DFT results

DFT (PBEsol) gives Ga5Al3N6As2 [P3m1] a mean density of states in a window of roughly ±0.4 eV centred on EF of 0.151 states/eV per atom.

r2SCAN meta-GGA predicts that Sc substituting for Ca in Ca2MnNi3As4 [C222] (1 in 6) has a lattice constant a of 5.824 Å, a lattice constant b of 5.829 Å, a length of lattice vector c of 9.810 Å, a mean dopant-site bond length (CN = 16) of 3.143 Å and a relative variation of the volume per atom of -1.202 %.

DFT (PBEsol) predicts that the (11-20) facet of Ru3RhCo3 [R3m] (slab thickness = 6.5 Å) has an E_surf of 2.91 J m⁻².

DFT (PBEsol) predicts that Pt7Ga2Sn [I4/mmm] has an elastic stiffness coefficient c33 of 265.4 GPa, an elastic stiffness coefficient c44 of 66.66 GPa, a ν_VRH of 0.364, a longitudinal sound velocity vl (polycrystalline) of 4.166 km/s, a transverse acoustic velocity vT in polycrystalline form of 1.924 km/s and a ΘD (elastic) of 255.3 K.

optB88-vdW predicts that a neutral Ga-on-Sc antisite (next to 3 C) in Sc4Ga2CN [P-3m1] (supercell size: 32 atoms) has a mean density of states in a window of roughly ±0.4 eV centred on EF of 0.517 states/eV per atom.

DFT (PBEsol) gives LiCaAs [Pnma] an atomic volume of 20.0 A^3/atom.

r2SCAN+rVV10 gives a substitutional Ag impurity at the Na site in KNaOsCl6 [P312] (1/6 substitution) a M_tot per cell of 12 Bohr magnetons and a highest spin moment of any atom of 1.339 Bohr magnetons.

PET-OMAD-S (machine-learned potential) predicts that Hg5SeTe4 [I-4] has an elastic stiffness coefficient c44 of 18.37 GPa, a ν_VRH of 0.371, a longitudinal sound velocity vl (polycrystalline) of 2.682 km/s, a transverse acoustic velocity vT in polycrystalline form of 1.214 km/s and a ΘD (elastic) of 126.5 K.

r2SCAN+SOC predicts that VIr2Al8 [Immm] has an atomic volume of 14.9 A^3/atom.

SevenNet-l3i5 (machine-learned potential) gives a neutral Ga-on-Se antisite (site 1 of 2) in Ga3AlSe2S2 [P3m1] (32 atoms per supercell, pure elements as reference) (remark: doubtful: it includes the strain energy of another functional's geometry) an E_form of 2.37 eV.

PET-OMat-S (machine-learned potential) gives a neutral Sc-on-In antisite in Sc2InN3 [Pmmm] (48 atoms per supercell, pure elements as reference) an E_form of -4.69 eV.

r2SCAN+D3(BJ) gives a substitutional vanadium impurity at the Hf site in Hf2ZrTiSe8 [C2/m] (1/8 substitution) a lattice constant a of 12.20 Å, a lattice constant b of 7.396 Å, a length of lattice vector c of 8.831 Å, a mean dopant-site bond length (CN = 6) of 2.581 Å and a relative variation of the volume per atom of -1.802 %.

r2SCAN meta-GGA gives MnCo4Te6 [R-3] (remark: not the ground state; doubtful: the reference from which the result counts may be unsound) an alloy formation enthalpy from the R-3 parent compounds Co5Te6 and Mn5Te6 of -27.87 meV per atom.

r2SCAN meta-GGA predicts that PtPd5Ag4 [P4/mmm] has an atomic volume of 15.8 A^3/atom.

r2SCAN meta-GGA predicts that a substitutional Co impurity at the Au site in CaPdAuAg [I-4m2] (1/8 substitution) has a lattice constant a of 4.221 Å, a length of lattice vector c of 8.360 Å, a mean dopant-site bond length (CN = 12) of 2.933 Å and a relative variation of the volume per atom of -0.449 %.

DFT-LDA gives the (10-10) surface of Pb3Sn3S2Se4 [P-3m1] (3.6 Å film) a calculated band gap of 0.60 eV.

HSE06 hybrid DFT gives a substitutional P impurity at the Te site (site 4 of 4) in a sheet of ZrTiSe2Te2 (1/12 substitution) (remark: doubtful: it includes the strain energy of another functional's geometry) a ΔE_sub of 0.88 eV.

HSE06 hybrid DFT predicts that the (010) facet of FeBi2HfO6 [P2_1/c] (slab thickness = 6.0 Å) has a calculated band gap of 1.55 eV.

r2SCAN meta-GGA gives Rb2NaYCl6 [Fm-3m] an atomic volume of 29.9 A^3/atom.

r2SCAN+SOC predicts that the (11-20) facet of HfZrC [P3m1] (slab thickness = 8.2 Å) has a mean density of states in a window of roughly ±0.2 eV centred on EF of 0.813 states/eV per atom.

HSE06+D3 gives a 2D sheet of ZrS2 [R-3m] (2 ML) a cleavage energy of 0.25 J m⁻².

PET-OMat-S (machine-learned potential) predicts that a neutral Si-on-Au antisite (4-fold site) in Y3Au4Si4 [Immm] (33 atoms per supercell, pure elements as reference) has an E_form of 0.86 eV.

vdW-DF-cx predicts that a neutral Nb-on-Te antisite in Rb3NbSe3Te [R3m] (supercell size: 32 atoms) has a M_tot per cell of 5 Bohr magnetons and a highest spin moment of any atom of 2.520 Bohr magnetons.

rSCAN gives the (110) facet of Cs2NaScH6 [Fm-3m] (slab thickness = 12.5 Å) a CBM depth below vacuum of 2.13 eV.